At the DFT-r2SCAN level, LiMgIn37CrN40 (Pm) shows a computed band gap of 0.11 eV. At the DFT-r2SCAN level, the Ti-Nb-Re-Hg compound TiNbReHg (P4/nmm) shows a density of 12.48 g/cm³, an energy above competing phases of 55 meV/atom, a cohesive energy of 5.00 eV/atom and a states at Fermi level of 0.62 per eV per atom. At the r2SCAN+rVV10 level, the (0001) surface plane of AlS (aluminum monosulfide) (R3m) shows a surface energy of 0.12 J/m2. At the DFT-r2SCAN level, GeV2O4(OH)2 (Pnma) shows a volume of 9.1 Å³/atom. At the DFT-r2SCAN level, Mg2ScO2(BO3) (P2/m) shows a density of 3.39 g/cm³, an energy above competing phases of 18 meV/atom and a cohesive energy of 6.24 eV/atom. According to r2SCAN (on a learned potential's structures, which DFT didn't relax again where its forces were small, with any size correction from that potential's own relaxations), Sr2MgGeO5 (Ima2) (ion: Cu, by: interstitial, directions: 1) (remark: here with no correction for the supercell's size) has a migration barrier for interstitial Cu along the easiest path of 0.45 eV. According to DFT-r2SCAN, the (11-22) surface plane of Hf-Ga compound Hf10Ga7 (P-31m) has a surface energy of 1.85 J/m2. According to DFT-r2SCAN, the Y-Zn compound Y2Zn (Pnma) has a density of 5.20 g/cm³, an energy above competing phases of -16 meV/atom, a cohesive energy of 3.51 eV/atom and a states at Fermi level of 0.32 per eV per atom.